First-principles data

Calculations on an interstitial C defect in the near-interface region of a SiO2/4H-SiC(11-20) stack (amorphous SiO2 side of interface 1, depth 0.9 Å, bound to 1 C and 2 Si in the +2 charge state, 1 C and 2 Si in the -2 state) with HISS (remark: one site in one model; includes a wider rearrangement of the stack; the same calculation in HSE06 missed its lab check) yield a trap energy E_T − E_V for the +1/0 transition, with E_V of 4H-SiC of 1.43 eV.